{"formula": "gaseous ZnH(OEt)", "case": "name: ethoxohydridozinc", "xc": "ωB97X-D3(BJ)", "distance from central Zn to ligand H [Å]": 1.514, "Zn–O distance [Å]": 1.776, "θ_H-Zn-O [deg]": 175}
{"formula": "gaseous ZnH(tBu)", "case": "name: (tert-butyl)hydridozinc", "xc": "ωB97X-D3(BJ)", "distance from central Zn to ligand H [Å]": 1.546, "distance from central Zn to ligand C [Å]": 1.972, "θ_C-Zn-H [deg]": 180}
{"formula": "gaseous ZnH(vinyl)", "case": "name: hydrido(vinyl)zinc", "xc": "ωB97X-D3(BJ)", "distance from central Zn to ligand H [Å]": 1.538, "distance from central Zn to ligand C [Å]": 1.929, "θ_C-Zn-H [deg]": 179}
{"formula": "bimolecular gas-phase exchange Zn(C₂H₅)₂ + AlH₃ → ZnH(C₂H₅) + AlH₂(C₂H₅)", "xc": "ωB97X-D3(BJ)", "distance between the newly bonded Zn and H atoms in the first product [Å]": 1.54, "BO_Mayer(Zn–H) of the new bond in product 1": 0.94, "partial atomic charge (Hirshfeld) on Zn in product 1 [e]": 0.41, "length of the newly formed Al–C bond in the second product [Å]": 1.95, "Al–C Mayer bond order in the second product (new bond)": 1.03, "Hirshfeld charge on Al in the second product [e]": 0.51}
{"formula": "gaseous ZnH(OH)⁻", "case": "doublet, anion of: hydrido(hydroxo)zinc", "xc": "ωB97X-D3(BJ)", "remark": "the ion is at best metastable", "distance from central Zn to ligand H [Å]": 1.615, "Zn–O distance [Å]": 1.886, "θ_H-Zn-O [deg]": 130}
{"formula": "gaseous ZnH(CF3)", "xc": "PBE0-D3(BJ)", "coordination bond length Zn-H, central atom to ligand [Å]": 1.513, "coordination bond length Zn-C, central atom to ligand [Å]": 1.983, "central Zn atomic charge from intrinsic atomic orbitals [e]": 1.09, "Bader partial charge on the Zn centre [e]": 0.83}
{"formula": "gaseous ZnH(SiH3)⁺", "case": "doublet, cation of: hydrido(silyl)zinc", "xc": "ωB97X-D3(BJ)", "distance from central Zn to ligand H [Å]": 1.546, "Zn–Si distance [Å]": 2.633, "θ_H-Zn-Si [deg]": 180}
{"formula": "gaseous ZnH(OiPr)⁺", "case": "doublet, cation of: hydrido(isopropoxo)zinc", "xc": "ωB97X-D3(BJ)", "distance from central Zn to ligand H [Å]": 1.505, "Zn–O distance [Å]": 1.916, "θ_H-Zn-O [deg]": 179}
{"formula": "gaseous ZnH2", "xc": "PBE0-D3(BJ)", "coordination bond length Zn-H, central atom to ligand [Å]": 1.527, "central Zn atomic charge from intrinsic atomic orbitals [e]": 1.02, "Bader partial charge on the Zn centre [e]": 0.73}
{"formula": "prereaction complex for the ligand exchange AlH(CH₃)₂(g) + Zn(C₂H₅)₂(g) → Al(C₂H₅)(CH₃)₂(g) + ZnH(C₂H₅)(g)", "case": "singlet state", "xc": "ωB97X-D3(BJ)", "d(Zn–H) for the bond formed by the reaction [Å]": 3.96, "Mayer bond order for the zinc–hydrogen bond established in the course of the reaction": 0.00}
{"formula": "gaseous [ZnH(OtBu)]2", "xc": "PBE0-D3(BJ)", "coordination bond length Zn-H, central atom to ligand [Å]": 1.519, "minimum Zn-O distance from the central atom to a ligand [Å]": 1.933, "maximum centre–ligand Zn–O bond distance [Å]": 1.942, "central Zn atomic charge from intrinsic atomic orbitals [e]": 1.26, "Bader partial charge on the Zn centre [e]": 1.01, "separation of the two central atoms [Å]": 2.953}
{"formula": "gaseous ZnH(NiPr2)⁺", "case": "doublet, cation of: (diisopropylamido)hydridozinc", "xc": "ωB97X-D3(BJ)", "distance from central Zn to ligand H [Å]": 1.510, "Zn–N distance [Å]": 1.936, "θ_H-Zn-N [deg]": 180}
{"formula": "bimolecular gas-phase exchange ZnCl₂ + BH₃ → ZnHCl + BH₂Cl", "xc": "ωB97X-D3(BJ)", "distance between the newly bonded Zn and H atoms in the first product [Å]": 1.52, "BO_Mayer(Zn–H) of the new bond in product 1": 0.96, "partial atomic charge (Hirshfeld) on Zn in product 1 [e]": 0.45}
{"formula": "gaseous ZnHPh", "case": "name: hydrido(phenyl)zinc", "xc": "ωB97X-D3(BJ)", "distance from central Zn to ligand H [Å]": 1.537, "distance from central Zn to ligand C [Å]": 1.938, "θ_C-Zn-H [deg]": 180}